First-principles data

Q: What does LAK on r2SCAN geometries give for a Zn atom (bonded to 5 O; 3.95 Å from the defect) at interstitial H (charge -1; as a hydroxyl; nearest metals Zn at 2.5 Å, Zn at 2.7 Å, In at 2.8 Å, In at 2.8 Å and In at 3.0 Å) in amorphous In-Zn oxide (In:Zn = 1:1) (remark: such values missed their lab check; a learned potential made the glass; it may ionize in a larger cell; metals trap two of the electrons, and in HSE06 such forms are almost never as stable as charge +1)?
A: The QCC C_Q for Zn-67 is -20.0 MHz.

Task: estimate the LAK on r2SCAN geometries result for a Zn atom (neighbours O at 2.00, 2.01 and 2.06 Å; H at 1.64 Å; nearest metal Ga at 2.74 Å; 1.64 Å from the defect) at interstitial H (charge -1; as H on metal; nearest metals Zn at 1.6 Å, Ga at 1.8 Å, Ga at 2.4 Å, Ga at 2.8 Å and Ga at 2.9 Å) in amorphous oxide with a metal composition of In:Ga:Zn = 1:4:1 (remark: such values missed their lab check; a learned potential made the glass; usually not the lowest form at this charge; includes a lasting rearrangement of the glass; the sign means little, as η is near 1).
Answer: QCC C_Q for Zn-67 24.0 MHz and quadrupolar asymmetry parameter ηQ 1

Task: estimate the HSE06 on r2SCAN geometries result for a Zn atom (bonded to 4 O; 4.00 Å from the defect) at an O vacancy with one H 3.5 Å away (charge -1; as H on metal; the missing O was bonded to 3 In and 1 Zn; the metals nearest to the vacant site are In at 1.9 Å, In at 2.2 Å, In at 2.2 Å, In at 2.4 Å and Zn at 2.9 Å) in amorphous oxide with a metal composition of In:Ga:Zn = 4:2:3 (remark: such values missed their lab check; a learned potential made the glass; it may ionize in a larger cell; metals trap two of the electrons, and in HSE06 such forms are almost never as stable as charge +1; the sign means little, as η is near 1).
Answer: QCC C_Q for Zn-67 -18.7 MHz

Q: What does r2SCAN give for a Zn atom (bonded to 4 O; to 5 O without the defect; 2.60 Å from the defect) at an O vacancy holding two H (charge +2; as one H on metal and a hydroxyl; the missing O was bonded to 1 Ga and 3 Zn; nearest metals Ga at 1.6 Å, Zn at 2.1 Å, Zn at 2.1 Å, Zn at 2.6 Å and In at 3.4 Å) in amorphous In-Ga-Zn oxide (In:Ga:Zn = 1:3:6) (remark: such values missed their lab check; a learned potential made the glass)?
A: The QCC C_Q for Zn-67 is 14.8 MHz and the quadrupolar asymmetry parameter ηQ is 0.35.

Task: estimate the HSE06 on r2SCAN geometries result for a Zn atom (bonded to 4 O; 2.50 Å from the defect) at interstitial H (charge -1; as a hydroxyl; nearest metals Zn at 2.5 Å, Zn at 2.5 Å, Zn at 2.5 Å, Zn at 2.8 Å and Ga at 3.2 Å) in amorphous oxide with a metal composition of In:Ga:Zn = 1:1:4 (remark: such values missed their lab check; a learned potential made the glass; it may ionize in a larger cell; metals trap two of the electrons, and in HSE06 such forms are almost never as stable as charge +1; the sign means little, as η is near 1).
Answer: QCC C_Q for Zn-67 -15.9 MHz

Task: estimate the r2SCAN result for a Zn atom (bonded to 4 O at 1.93 to 2.03 Å) in a-In-Zn-O (cation ratio In:Zn = 1:3) (sample 6, generated by quenching, no defect introduced) (remark: such values missed their lab check; a learned potential made the glass).
Answer: QCC C_Q for Zn-67 25.0 MHz and quadrupolar asymmetry parameter ηQ 0.23

Task: estimate the r2SCAN result for a Zn atom (bonded to 4 O at 1.86 to 2.08 Å) in amorphous In-Ga-Zn oxide (In:Ga:Zn = 1:3:2) (defect-free, quenched sample 6) (remark: such values missed their lab check; a learned potential made the glass).
Answer: QCC C_Q for Zn-67 -22.1 MHz and quadrupolar asymmetry parameter ηQ 0.50

Q: What does r2SCAN give for a Zn atom (bonded to 5 O; 3.74 Å from the defect) at interstitial H (charge -1; as H on metal; nearest metals Zn at 1.7 Å, In at 1.9 Å, Zn at 2.7 Å, Zn at 2.8 Å and Zn at 3.0 Å) in a-In-Zn-O (cation ratio In:Zn = 1:5) (remark: such values missed their lab check; a learned potential made the glass; usually not the lowest form at this charge; includes a lasting rearrangement of the glass; the sign means little, as η is near 1)?
A: The QCC C_Q for Zn-67 is -11.1 MHz and the quadrupolar asymmetry parameter ηQ is 0.92.

Task: estimate the HSE06 on r2SCAN geometries result for a Zn atom (bonded to 4 O; 2.70 Å from the defect) at interstitial H (charge +1; as a hydroxyl; nearest metals Zn at 2.2 Å, Zn at 2.5 Å, Ga at 2.7 Å, Zn at 2.7 Å and Ga at 2.8 Å) in a-Ga-Zn-O (cation ratio Ga:Zn = 1:1) (remark: such values missed their lab check; a learned potential made the glass; includes a lasting rearrangement of the glass).
Answer: QCC C_Q for Zn-67 -17.0 MHz

Q: What does r2SCAN give for a Zn atom (bonded to 5 O; to 4 O without the defect; 2.55 Å from the defect) at an O vacancy (charge 0; the missing O was bonded to 2 In and 2 Zn; nearest metals In at 1.8 Å, Zn at 1.8 Å, Zn at 2.5 Å, In at 2.7 Å and Zn at 3.1 Å) in amorphous In-Zn oxide (In:Zn = 1:2) (remark: such values missed their lab check; a learned potential made the glass)?
A: The QCC C_Q for Zn-67 is -25.2 MHz and the quadrupolar asymmetry parameter ηQ is 0.79.

Task: estimate the HSE06 on r2SCAN geometries result for a Zn atom (bonded to 4 O at 1.91 to 2.07 Å) in amorphous oxide with a metal composition of In:Ga:Zn = 2:1:3 (sample 3, generated by quenching, no defect introduced) (remark: such values missed their lab check; a learned potential made the glass; the sign means little, as η is near 1).
Answer: QCC C_Q for Zn-67 19.3 MHz

Task: estimate the r2SCAN result for a Zn atom (bonded to 4 O; 3.91 Å from the defect) at interstitial H (charge -1; as H on metal; nearest metals Ga at 1.6 Å, Ga at 2.0 Å, Ga at 2.5 Å, Ga at 3.1 Å and Zn at 3.4 Å) in a-Ga-Zn-O (cation ratio Ga:Zn = 2:1) (remark: such values missed their lab check; a learned potential made the glass; usually not the lowest form at this charge).
Answer: QCC C_Q for Zn-67 18.4 MHz and quadrupolar asymmetry parameter ηQ 0.86

Task: estimate the LAK on r2SCAN geometries result for a Zn atom (bonded to 4 O; 3.83 Å from the defect) at interstitial H (charge -1; as H on metal; nearest metals In at 1.9 Å, In at 1.9 Å, Ga at 3.2 Å, Ga at 3.3 Å and Ga at 3.3 Å) in amorphous In-Ga-Zn oxide (In:Ga:Zn = 3:1:1) (remark: such values missed their lab check; a learned potential made the glass; usually not the lowest form at this charge).
Answer: QCC C_Q for Zn-67 14.4 MHz

Q: What does r2SCAN give for a Zn atom (bonded to 4 O at 1.90 to 2.08 Å) in a-Ga-Zn-O (cation ratio Ga:Zn = 1:2) (sample 3, generated by quenching, no defect introduced) (remark: such values missed their lab check; a learned potential made the glass)?
A: The QCC C_Q for Zn-67 is -21.9 MHz and the quadrupolar asymmetry parameter ηQ is 0.37.

Q: What does HSE06 on r2SCAN geometries give for a Zn atom (bonded to 4 O; 3.59 Å from the defect) at two interstitial H from a split H2 (charge 0; as one H on metal and a hydroxyl; the metals nearest to either H are Zn at 1.9 Å, In at 1.9 Å, Ga at 2.4 Å, In at 2.5 Å and Zn at 3.2 Å) in low-density a-InGaZnO4 (ρ = 4.75 g/cm³) (remark: such values missed their lab check; a learned potential made the glass)?
A: The QCC C_Q for Zn-67 is -18.1 MHz.

Task: estimate the LAK on r2SCAN geometries result for a Zn atom (neighbours O at 1.93, 1.97 and 2.03 Å; H at 1.64 Å; nearest metal Zn at 3.12 Å; 1.64 Å from the defect) at an O vacancy holding one H (charge +1; as H on metal; the missing O was bonded to 1 In, 1 Ga and 1 Zn; nearest metals Ga at 1.8 Å, Zn at 1.9 Å, In at 2.3 Å, Ga at 3.2 Å and Ga at 3.5 Å) in amorphous oxide with a metal composition of In:Ga:Zn = 3:2:1 (remark: such values missed their lab check; a learned potential made the glass).
Answer: QCC C_Q for Zn-67 18.9 MHz and quadrupolar asymmetry parameter ηQ 0.75

Task: estimate the r2SCAN result for a Zn atom (bonded to 4 O at 1.91 to 2.03 Å) in a-Ga-Zn-O (cation ratio Ga:Zn = 5:1) (sample 3, generated by quenching, no defect introduced) (remark: such values missed their lab check; a learned potential made the glass).
Answer: QCC C_Q for Zn-67 -16.7 MHz and quadrupolar asymmetry parameter ηQ 0.83

Task: estimate the r2SCAN result for a Zn atom (bonded to 4 O at 1.89 to 2.08 Å) in amorphous oxide with a metal composition of In:Ga:Zn = 1:1:2 (sample 8, generated by quenching, no defect introduced) (remark: such values missed their lab check; a learned potential made the glass).
Answer: QCC C_Q for Zn-67 20.7 MHz and quadrupolar asymmetry parameter ηQ 0.32

Task: estimate the HSE06 on r2SCAN geometries result for a Zn atom (bonded to 4 O; 2.49 Å from the defect) at interstitial H (charge +1; as a hydroxyl; nearest metals Zn at 2.4 Å, Zn at 2.5 Å, Zn at 2.5 Å, In at 2.6 Å and In at 3.0 Å) in amorphous In-Ga-Zn oxide (In:Ga:Zn = 2:1:2) (remark: such values missed their lab check; a learned potential made the glass; includes a lasting rearrangement of the glass).
Answer: QCC C_Q for Zn-67 -18.7 MHz

Task: estimate the r2SCAN result for a Zn atom (bonded to 4 O; 3.28 Å from the defect) at an O vacancy holding one H (charge -1; as H on metal; the missing O was bonded to 4 Zn; nearest metals Zn at 1.8 Å, Zn at 1.9 Å, Zn at 2.1 Å, Zn at 2.1 Å and Ga at 3.5 Å) in amorphous oxide with a metal composition of In:Ga:Zn = 5:1:6 (remark: such values missed their lab check; a learned potential made the glass; it may ionize in a larger cell; metals trap two of the electrons, and in HSE06 such forms are almost never as stable as charge +1).
Answer: QCC C_Q for Zn-67 20.9 MHz and quadrupolar asymmetry parameter ηQ 0.17

Q: What does LAK on r2SCAN geometries give for a Zn atom (bonded to 5 O; 3.77 Å from the defect) at an O vacancy (charge 0; the missing O was bonded to 3 In; nearest metals In at 1.8 Å, In at 1.9 Å, In at 2.2 Å, Zn at 3.4 Å and Zn at 3.5 Å) in a-In-Zn-O (cation ratio In:Zn = 5:1) (remark: such values missed their lab check; a learned potential made the glass; it may ionize in a larger cell; includes a lasting rearrangement of the glass)?
A: The QCC C_Q for Zn-67 is -21.1 MHz.

Task: estimate the r2SCAN result for a Zn atom (bonded to 5 O at 1.95 to 2.39 Å) in a-In-Zn-O (cation ratio In:Zn = 2:1) (sample 5, generated by quenching, no defect introduced) (remark: such values missed their lab check; a learned potential made the glass).
Answer: QCC C_Q for Zn-67 -35.0 MHz and quadrupolar asymmetry parameter ηQ 0.14

Task: estimate the HSE06 on r2SCAN geometries result for a Zn atom (bonded to 4 O and 1 H; to 4 O without the defect; 1.77 Å from the defect) at an O vacancy holding one H (charge -1; as H on metal; the missing O was bonded to 2 In and 2 Zn; nearest metals Zn at 1.7 Å, Zn at 2.0 Å, In at 2.3 Å, In at 2.4 Å and Ga at 3.5 Å) in amorphous In-Ga-Zn oxide (In:Ga:Zn = 5:1:3) (remark: such values missed their lab check; a learned potential made the glass; it may ionize in a larger cell; metals trap two of the electrons, and in HSE06 such forms are almost never as stable as charge +1).
Answer: QCC C_Q for Zn-67 21.4 MHz

Q: What does LAK on r2SCAN geometries give for a Zn atom (bonded to 3 O; to 4 O without the defect; 2.27 Å from the defect) at an O vacancy (charge +2; the missing O was bonded to 4 Zn; nearest metals Zn at 2.3 Å, Zn at 2.4 Å, Zn at 2.6 Å, Zn at 3.3 Å and Zn at 3.4 Å) in a-Ga-Zn-O (cation ratio Ga:Zn = 1:5) (remark: such values missed their lab check; a learned potential made the glass)?
A: The QCC C_Q for Zn-67 is 55.2 MHz.